First-principles data

- Ca5Pd6Ag [Immm]: r2SCAN electrons per atom (filled shells, Pd 4d) 9.7, band centre from the Fermi level (filled shells, Pd 4d) -2.69 eV, electrons per atom (filled shells, Ag 4d) 9.9, band centre from the Fermi level (filled shells, Ag 4d) -4.57 eV
- NiCrTe4 [P2/m, monoclinic]: r2SCAN+rVV10 electrons per atom (filled shells, Ni 3d) 8.8, band centre from the Fermi level (filled shells, Ni 3d) -2.38 eV, electrons per atom (filled shells, Cr 3d) 4.9, band centre from the Fermi level (filled shells, Cr 3d) -2.05 eV, electrons per atom (filled shells, Te 5s) 1.9, band centre from the Fermi level (filled shells, Te 5s) -11.33 eV
- CsLiThSe3 [Cmcm, orthorhombic]: r2SCAN+rVV10 electrons per atom (filled shells, Cs 5p) 6.0, band centre from the valence band top (filled shells, Cs 5p) -7.38 eV, electrons per atom (filled shells, Th 6d) 2.3, electrons per atom (filled shells, Th 5f) 0.6, band centre from the valence band top (filled shells, Th 5f) -0.67 eV, electrons per atom (filled shells, Se 4p) 4.8
- Sr2AgSi [P21/m]: r2SCAN electrons per atom (filled shells, Ag 4d) 9.9, band centre from the Fermi level (filled shells, Ag 4d) -5.09 eV, electrons per atom (filled shells, Si 3p) 4.1, band centre from the Fermi level (filled shells, Si 3p) -1.54 eV
- LiBaPu2N4 [Cmcm, orthorhombic]: r2SCAN electrons per atom (filled shells, Ba 5p) 5.9, band centre from the Fermi level (filled shells, Ba 5p) -12.65 eV, electrons per atom (filled shells, Pu 6d) 1.8, band centre from the Fermi level (filled shells, Pu 6d) -3.01 eV, electrons per atom (filled shells, Pu 5f) 5.0, band centre from the Fermi level (filled shells, Pu 5f) -1.35 eV
- Sc2RuGe2 [P4/mbm, tetragonal]: r2SCAN electrons per atom (filled shells, Sc 3d) 1.9, band centre from the Fermi level (filled shells, Sc 3d) -2.13 eV, electrons per atom (filled shells, Ru 4d) 7.5, band centre from the Fermi level (filled shells, Ru 4d) -2.07 eV, electrons per atom (filled shells, Ge 4s) 1.3, band centre from the Fermi level (filled shells, Ge 4s) -9.25 eV
- RbGdO2 [R-3m, rhombohedral]: r2SCAN electrons per atom (filled shells, Rb 4p) 5.9, band centre from the valence band top (filled shells, Rb 4p) -10.17 eV, electrons per atom (filled shells, Gd 5d) 1.2, band centre from the valence band top (filled shells, Gd 5d) -1.73 eV, electrons per atom (filled shells, Gd 4f) 7.1, band centre from the valence band top (filled shells, Gd 4f) -2.04 eV
- Zr5In4 [P63/mcm, hexagonal]: r2SCAN electrons per atom (filled shells, Zr 4d) 3.1, band centre from the Fermi level (filled shells, Zr 4d) -1.40 eV, electrons per atom (filled shells, In 5s) 1.1, band centre from the Fermi level (filled shells, In 5s) -5.83 eV, electrons per atom (filled shells, In 5p) 2.3, band centre from the Fermi level (filled shells, In 5p) -2.25 eV
- C6H24F6N2O2Sn [C2/m, monoclinic]: r2SCAN+rVV10 electrons per atom (filled shells, N 2p) 3.8, band centre from the valence band top (filled shells, N 2p) -6.36 eV, electrons per atom (filled shells, H 1s) 0.7, band centre from the valence band top (filled shells, H 1s) -4.79 eV, electrons per atom (filled shells, Sn 5s) 0.5, band centre from the valence band top (filled shells, Sn 5s) -5.90 eV
- Ce3Au6Sn5 [Pmmn, orthorhombic]: r2SCAN electrons per atom (filled shells, Sn 5s) 1.5, band centre from the Fermi level (filled shells, Sn 5s) -7.64 eV, electrons per atom (filled shells, Sn 5p) 2.9, band centre from the Fermi level (filled shells, Sn 5p) -3.13 eV
- MgNiSi [I4/mmm]: r2SCAN electrons per atom (filled shells, Ni 3d) 9.0, band centre from the Fermi level (filled shells, Ni 3d) -2.25 eV, electrons per atom (filled shells, Si 3p) 3.6, band centre from the Fermi level (filled shells, Si 3p) -3.50 eV
- Ca3NbAs3O [Pnma, orthorhombic]: r2SCAN electrons per atom (filled shells, Nb 4d) 3.8, band centre from the valence band top (filled shells, Nb 4d) -2.69 eV, electrons per atom (filled shells, As 4s) 1.7, band centre from the valence band top (filled shells, As 4s) -9.60 eV, electrons per atom (filled shells, As 4p) 4.4, band centre from the valence band top (filled shells, As 4p) -1.44 eV
- Ca10(PO4)6S [P-3, trigonal]: r2SCAN electrons per atom (filled shells, P 3p) 1.0, band centre from the valence band top (filled shells, P 3p) -5.81 eV, electrons per atom (filled shells, O 2p) 5.2, band centre from the valence band top (filled shells, O 2p) -3.49 eV, electrons per atom (filled shells, S 3p) 5.4, band centre from the valence band top (filled shells, S 3p) -0.29 eV
- RaSr3Br8 [I4/mmm]: r2SCAN+rVV10 electrons per atom (filled shells, Br 4p) 5.8, band centre from the valence band top (filled shells, Br 4p) -1.33 eV
- CaLaPdSn2 [C2/m, monoclinic]: r2SCAN electrons per atom (filled shells, La 5d) 2.2, band centre from the Fermi level (filled shells, La 5d) -2.07 eV, electrons per atom (filled shells, La 4f) 0.2, band centre from the Fermi level (filled shells, La 4f) -1.54 eV, electrons per atom (filled shells, Pd 4d) 9.3, band centre from the Fermi level (filled shells, Pd 4d) -2.97 eV
- Ba2Pd3As3 [Immm, orthorhombic]: r2SCAN electrons per atom (filled shells, Ba 5p) 6.0, band centre from the Fermi level (filled shells, Ba 5p) -13.27 eV, electrons per atom (filled shells, Pd 4d) 9.4, band centre from the Fermi level (filled shells, Pd 4d) -2.85 eV, electrons per atom (filled shells, As 4s) 1.7, band centre from the Fermi level (filled shells, As 4s) -10.99 eV
- Y3BiO6 [R-3, rhombohedral]: r2SCAN electrons per atom (filled shells, O 2p) 5.0, band centre from the valence band top (filled shells, O 2p) -2.94 eV
- La4Bi2S9 [Pnma]: r2SCAN+rVV10 electrons per atom (filled shells, La 5d) 1.7, electrons per atom (filled shells, La 4f) 0.2, band centre from the valence band top (filled shells, La 4f) -1.54 eV, electrons per atom (filled shells, Bi 6s) 2.0, band centre from the valence band top (filled shells, Bi 6s) -9.96 eV, electrons per atom (filled shells, Bi 6p) 2.1
- Ac2PuH8 [Immm, orthorhombic]: r2SCAN electrons per atom (filled shells, Pu 5f) 5.5, band centre from the valence band top (filled shells, Pu 5f) -0.90 eV, electrons per atom (filled shells, H 1s) 1.0, band centre from the valence band top (filled shells, H 1s) -4.42 eV
- CaMn2B6 [Immm, orthorhombic]: r2SCAN electrons per atom (filled shells, Mn 3d) 5.7, band centre from the Fermi level (filled shells, Mn 3d) -2.79 eV, electrons per atom (filled shells, B 2p) 2.7, band centre from the Fermi level (filled shells, B 2p) -4.82 eV
- Zn2OSe [I-42d, tetragonal]: r2SCAN electrons per atom (filled shells, Zn 3d) 10, band centre from the valence band top (filled shells, Zn 3d) -5.93 eV, electrons per atom (filled shells, O 2p) 5.4, band centre from the valence band top (filled shells, O 2p) -3.75 eV, electrons per atom (filled shells, Se 4p) 5.2, band centre from the valence band top (filled shells, Se 4p) -2.18 eV
- Cs2Bi2Al2O7 [P-3m1]: r2SCAN electrons per atom (filled shells, Cs 5p) 5.9, band centre from the valence band top (filled shells, Cs 5p) -6.24 eV, electrons per atom (filled shells, Bi 6s) 1.5, band centre from the valence band top (filled shells, Bi 6s) -7.83 eV, electrons per atom (filled shells, Bi 6p) 1.6, band centre from the valence band top (filled shells, Bi 6p) -2.60 eV
- C24H10N2Na2O18Zn4 [C2/m, monoclinic]: r2SCAN+rVV10 electrons per atom (filled shells, Zn 3d) 9.9, band centre from the valence band top (filled shells, Zn 3d) -4.08 eV, electrons per atom (filled shells, C 2p) 2.5, band centre from the valence band top (filled shells, C 2p) -5.00 eV, electrons per atom (filled shells, O 2p) 4.8, band centre from the valence band top (filled shells, O 2p) -3.11 eV
- Cs3SrCr2Br9 [P-3m1, trigonal]: r2SCAN+U+rVV10 electrons per atom (filled shells, Cs 5p) 6.0, band centre from the Fermi level (filled shells, Cs 5p) -8.54 eV, electrons per atom (filled shells, Cr 3d) 4.7, band centre from the Fermi level (filled shells, Cr 3d) -2.31 eV, electrons per atom (filled shells, Br 4p) 5.6, band centre from the Fermi level (filled shells, Br 4p) -3.31 eV